[r2SCAN] Na6SeO6 in R-3: conduction-band density-of-states effective mass = 0.42 mₑ, electron effective density of states (Nc) at room temperature = 6.8e+18 per cm³, energy separation to the next conduction band = 2.88 eV, mh = 19 mₑ, hole DOS effective mass = 30 mₑ, effective density of states in the valence band at room temperature = 4e+21 per cm³
[r2SCAN] RbBa2Nb3O10 in P4/mmm: conduction-band density-of-states effective mass = 0.88 mₑ, electron effective density of states (Nc) at room temperature = 2.1e+19 per cm³, energy separation to the next conduction band = 0.50 eV, mh = 2.1 mₑ, hole DOS effective mass = 3.9 mₑ, effective density of states in the valence band at room temperature = 1.9e+20 per cm³
[r2SCAN] SrBiCuS3 in Cmcm: conduction-band density-of-states effective mass = 2.6 mₑ, electron effective density of states (Nc) at room temperature = 1.1e+20 per cm³, energy separation to the next conduction band = 0.17 eV, mh = 2.9 mₑ, hole DOS effective mass = 7.6 mₑ, effective density of states in the valence band at room temperature = 5.3e+20 per cm³
[r2SCAN] AgInW2O8 in C2/c: conduction-band density-of-states effective mass = 2.9 mₑ, electron effective density of states (Nc) at room temperature = 1.2e+20 per cm³, energy separation to the next conduction band = 0.23 eV, mh = 3.9 mₑ, hole DOS effective mass = 5.7 mₑ, effective density of states in the valence band at room temperature = 3.4e+20 per cm³
[r2SCAN] kröhnkite-type Na2Cd(SeO4)2·2H2O: conduction-band density-of-states effective mass = 0.49 mₑ, electron effective density of states (Nc) at room temperature = 8.6e+18 per cm³, energy separation to the next conduction band = 0.68 eV, mh = 3.5 mₑ, hole DOS effective mass = 3.8 mₑ, effective density of states in the valence band at room temperature = 1.9e+20 per cm³
[r2SCAN] NaHF2 in R-3m: conduction-band density-of-states effective mass = 0.63 mₑ, electron effective density of states (Nc) at room temperature = 1.2e+19 per cm³, mh = 5.8 mₑ, hole DOS effective mass = 13 mₑ, effective density of states in the valence band at room temperature = 1.1e+21 per cm³, VB1–VB2 splitting = 0.00 eV
[r2SCAN] Ba2Mg(BO3)2 in R-3m: conduction-band density-of-states effective mass = 2.9 mₑ, electron effective density of states (Nc) at room temperature = 1.3e+20 per cm³, energy separation to the next conduction band = 0.01 eV, mh = 1.6 mₑ, hole DOS effective mass = 1.9 mₑ, effective density of states in the valence band at room temperature = 6.5e+19 per cm³
[r2SCAN+rVV10] Ag2Mg3Br8 in C2/m: conduction-band density-of-states effective mass = 0.33 mₑ, electron effective density of states (Nc) at room temperature = 4.9e+18 per cm³, energy separation to the next conduction band = 1.18 eV, mh = 2.2 mₑ, hole DOS effective mass = 4.5 mₑ, effective density of states in the valence band at room temperature = 2.4e+20 per cm³
[r2SCAN] Hf2ON2 in P1: conduction-band density-of-states effective mass = 0.68 mₑ, electron effective density of states (Nc) at room temperature = 1.4e+19 per cm³, energy separation to the next conduction band = 0.63 eV, mh = 2.1 mₑ, hole DOS effective mass = 3.0 mₑ, effective density of states in the valence band at room temperature = 1.3e+20 per cm³
[r2SCAN+rVV10] Rb2Al2P2S9 in Pmn21: conduction-band density-of-states effective mass = 3.3 mₑ, electron effective density of states (Nc) at room temperature = 1.5e+20 per cm³, energy separation to the next conduction band = 0.00 eV, mh = 2.4 mₑ, hole DOS effective mass = 3.5 mₑ, effective density of states in the valence band at room temperature = 1.6e+20 per cm³
[r2SCAN+rVV10] Li2SrSiTe4 in I-42m: conduction-band density-of-states effective mass = 0.33 mₑ, electron effective density of states (Nc) at room temperature = 4.8e+18 per cm³, energy separation to the next conduction band = 2.25 eV, mh = 0.50 mₑ, hole DOS effective mass = 0.51 mₑ, effective density of states in the valence band at room temperature = 9.2e+18 per cm³
[r2SCAN+rVV10] Li3Tl3CdBr8 in R-3m: conduction-band density-of-states effective mass = 0.42 mₑ, electron effective density of states (Nc) at room temperature = 6.8e+18 per cm³, energy separation to the next conduction band = 0.78 eV, mh = 0.74 mₑ, hole DOS effective mass = 1.2 mₑ, effective density of states in the valence band at room temperature = 3.2e+19 per cm³
[r2SCAN+rVV10] rhombohedral YOCl: conduction-band density-of-states effective mass = 3.9 mₑ, electron effective density of states (Nc) at room temperature = 2e+20 per cm³, energy separation to the next conduction band = 1.45 eV, mh = 2.7 mₑ, hole DOS effective mass = 4.0 mₑ, effective density of states in the valence band at room temperature = 2e+20 per cm³
[r2SCAN] MgSiO3 post-perovskite in Cmcm: conduction-band density-of-states effective mass = 0.40 mₑ, electron effective density of states (Nc) at room temperature = 6.4e+18 per cm³, energy separation to the next conduction band = 2.19 eV, mh = 2.6 mₑ, hole DOS effective mass = 6.9 mₑ, effective density of states in the valence band at room temperature = 4.5e+20 per cm³
[r2SCAN+rVV10] IrTe6Br3 in R-3c: conduction-band density-of-states effective mass = 1.1 mₑ, electron effective density of states (Nc) at room temperature = 2.7e+19 per cm³, energy separation to the next conduction band = 0.12 eV, mh = 1.0 mₑ, hole DOS effective mass = 1.6 mₑ, effective density of states in the valence band at room temperature = 5.2e+19 per cm³
[r2SCAN] Rb3MnSc2S6 in C2/m: conduction-band density-of-states effective mass = 9.9 mₑ, electron effective density of states (Nc) at room temperature = 7.8e+20 per cm³, CB1–CB2 separation within the CBM spin channel = 1.13 eV, mh = 9.1 mₑ, hole DOS effective mass = 10 mₑ, effective density of states in the valence band at room temperature = 7.9e+20 per cm³
[r2SCAN] Rb4OsO4 in C2/m: conduction-band density-of-states effective mass = 9.1 mₑ, electron effective density of states (Nc) at room temperature = 6.9e+20 per cm³, CB1–CB2 separation within the CBM spin channel = 0.56 eV, mh = 33 mₑ, hole DOS effective mass = 14 mₑ, effective density of states in the valence band at room temperature = 1.4e+21 per cm³
[r2SCAN] elpasolite Cs2NaScF6: conduction-band density-of-states effective mass = 26 mₑ, electron effective density of states (Nc) at room temperature = 3.3e+21 per cm³, energy separation to the next conduction band = 0.00 eV, mh = 11 mₑ, hole DOS effective mass = 37 mₑ, effective density of states in the valence band at room temperature = 5.6e+21 per cm³
[r2SCAN] Cs2K4Zn2O5 in C2/m: conduction-band density-of-states effective mass = 0.45 mₑ, electron effective density of states (Nc) at room temperature = 7.5e+18 per cm³, energy separation to the next conduction band = 1.55 eV, mh = 32 mₑ, hole DOS effective mass = 22 mₑ, effective density of states in the valence band at room temperature = 2.6e+21 per cm³
[r2SCAN+rVV10] C4H8Br2O2Zn in P21/c: conduction-band density-of-states effective mass = 1.1 mₑ, electron effective density of states (Nc) at room temperature = 3e+19 per cm³, energy separation to the next conduction band = 0.12 eV, mh = 14 mₑ, hole DOS effective mass = 14 mₑ, effective density of states in the valence band at room temperature = 1.3e+21 per cm³
[r2SCAN+rVV10] BaFe2Se3 in Pmc21: conduction-band density-of-states effective mass = 15 mₑ, electron effective density of states (Nc) at room temperature = 1.5e+21 per cm³, CB1–CB2 separation within the CBM spin channel = 0.00 eV, mh = 5.8 mₑ, hole DOS effective mass = 6.9 mₑ, effective density of states in the valence band at room temperature = 4.6e+20 per cm³
[r2SCAN] RbNa3Cu2As2 in Pm: conduction-band density-of-states effective mass = 0.28 mₑ, electron effective density of states (Nc) at room temperature = 3.7e+18 per cm³, energy separation to the next conduction band = 0.92 eV, mh = 0.86 mₑ, hole DOS effective mass = 1.4 mₑ, effective density of states in the valence band at room temperature = 4.2e+19 per cm³
[r2SCAN+rVV10] Ba10N5Cl4F in R-3m: conduction-band density-of-states effective mass = 1.5 mₑ, electron effective density of states (Nc) at room temperature = 4.6e+19 per cm³, energy separation to the next conduction band = 0.09 eV, mh = 3.8 mₑ, hole DOS effective mass = 5.6 mₑ, effective density of states in the valence band at room temperature = 3.4e+20 per cm³
[r2SCAN] Rb3Ca(AsO4)2 in C2/m: conduction-band density-of-states effective mass = 3.8 mₑ, electron effective density of states (Nc) at room temperature = 1.8e+20 per cm³, CB1–CB2 separation within the CBM spin channel = 3.94 eV, ΔE from CBM to opposite-spin CBM = 3.53 eV, mh = 4.6 mₑ, hole DOS effective mass = 5.8 mₑ
[r2SCAN] LaSi2P6 in Cmc21: conduction-band density-of-states effective mass = 1.9 mₑ, electron effective density of states (Nc) at room temperature = 6.8e+19 per cm³, energy separation to the next conduction band = 0.00 eV, mh = 2.2 mₑ, hole DOS effective mass = 2.6 mₑ, effective density of states in the valence band at room temperature = 1.1e+20 per cm³
[r2SCAN+rVV10] SiH3Te in P-1: conduction-band density-of-states effective mass = 2.2 mₑ, electron effective density of states (Nc) at room temperature = 8.1e+19 per cm³, energy separation to the next conduction band = 2.34 eV, mh = 0.096 mₑ, hole DOS effective mass = 2.3 mₑ, effective density of states in the valence band at room temperature = 8.9e+19 per cm³
[r2SCAN] SrCeV2O8 in I-4m2: conduction-band density-of-states effective mass = 39 mₑ, electron effective density of states (Nc) at room temperature = 6.1e+21 per cm³, energy separation to the next conduction band = 0.00 eV, mh = 3.9 mₑ, hole DOS effective mass = 7.2 mₑ, effective density of states in the valence band at room temperature = 4.8e+20 per cm³
[r2SCAN+rVV10] AuSeBr in Pnma: conduction-band density-of-states effective mass = 1.1 mₑ, electron effective density of states (Nc) at room temperature = 2.9e+19 per cm³, energy separation to the next conduction band = 0.00 eV, mh = 0.46 mₑ, hole DOS effective mass = 0.47 mₑ, effective density of states in the valence band at room temperature = 8e+18 per cm³
[r2SCAN] MgO in P3m1: conduction-band density-of-states effective mass = 0.37 mₑ, electron effective density of states (Nc) at room temperature = 5.6e+18 per cm³, energy separation to the next conduction band = 0.92 eV, mh = 2.9 mₑ, hole DOS effective mass = 4.5 mₑ, effective density of states in the valence band at room temperature = 2.4e+20 per cm³
[r2SCAN+rVV10] C13H8N2OTe in C2: conduction-band density-of-states effective mass = 3.2 mₑ, electron effective density of states (Nc) at room temperature = 1.4e+20 per cm³, energy separation to the next conduction band = 0.61 eV, mh = 5.5 mₑ, hole DOS effective mass = 6.2 mₑ, effective density of states in the valence band at room temperature = 3.8e+20 per cm³
[r2SCAN+rVV10] AuAlTe2 in I-42m: conduction-band density-of-states effective mass = 0.36 mₑ, electron effective density of states (Nc) at room temperature = 5.3e+18 per cm³, energy separation to the next conduction band = 0.96 eV, mh = 0.45 mₑ, hole DOS effective mass = 2.1 mₑ, effective density of states in the valence band at room temperature = 7.5e+19 per cm³
[r2SCAN] CeGdO2Te in I4mm: conduction-band density-of-states effective mass = 4.3 mₑ, electron effective density of states (Nc) at room temperature = 2.2e+20 per cm³, CB1–CB2 separation within the CBM spin channel = 0.10 eV, mh = 25 mₑ, hole DOS effective mass = 15 mₑ, effective density of states in the valence band at room temperature = 1.4e+21 per cm³